Computed values

Al2PtBa [R3m, #160], (11-20) surface plane, film thickness 8.7 Å / DFT-HSE06 (remark: doubtful) / density of states within about 0.2 eV of the Fermi level: 0.421 states/eV per atom